Calculated properties

With HSE, we obtain for O-vacancy diffusion along the (100) twin boundary in m-HfO2 (net charge 0 e) (remark: the same calculation in r2SCAN missed its lab check; not relaxed in its magnetic state) an Em along [001] of 1.95 eV, a minimum migration barrier over directions, relative to the bulk value of -0.14 eV and a migration barrier in the easiest direction minus the bulk's, plus the segregation energy of -0.13 eV.
With r²SCAN, we obtain for a Ga atom (bonded to 4 O; 3.93 Å from the defect) at interstitial H (charge -1; as H on metal; nearest metals Zn at 1.7 Å, Ga at 1.8 Å, Zn at 3.1 Å, Zn at 3.2 Å and Ga at 3.2 Å) in amorphous Ga-Zn-O with Ga:Zn = 1:1 (remark: not checked against measurements; a learned potential made the glass; usually not the lowest form at this charge; without the cell's charged background, about 0.2 eV higher per unit of positive charge; with the core hole its sign may differ) an initial-state contribution to the Ga 1s binding energy shift from the average over Ga atoms in the defect-free film of -0.03 eV and an initial-state Ga 1s core-level binding energy shift relative to the same atom in the defect-free structure of -0.08 eV.
With ωB97M-V//r2SCAN+rVV10, we obtain for NH2 adsorbed on amorphous Ta2O5 with 4.7 OH per nm² (coverage 0.79 per nm², intact) (remark: not checked against measurements; one small patch, and a learned potential made the glass; the surface is metastable, as it has a lower form; at best metastable, as a reacted form is lower in r2SCAN+rVV10) an energy of adsorption, negative when adsorption is favorable of -0.85 eV.
With HSE, we obtain for an O vacancy near the interface of orthorhombic Hf0.5Zr0.5O2(100) on amorphous Al2O3 (5.9 Å into the orthorhombic Hf0.5Zr0.5O2 from interface 1, at a site bonded to 1 Hf + 2 Zr) (remark: one site in one model; a metastable level; this method missed its lab check) a defect charge transition energy (+1/0) above the valence band edge of orthorhombic Hf0.5Zr0.5O2 of 4.13 eV, an ε(+1/0) below the CBM of orthorhombic Hf0.5Zr0.5O2 of 1.43 eV, an Et − Ev (+1/0), a-Al2O3 of 3.92 eV, an EC − Et (+1/0, a-Al2O3) of 1.52 eV, a defect charge transition energy (0/-1) above the valence band edge of orthorhombic Hf0.5Zr0.5O2 of 5.09 eV and an ε(0/-1) below the CBM of orthorhombic Hf0.5Zr0.5O2 of 0.48 eV.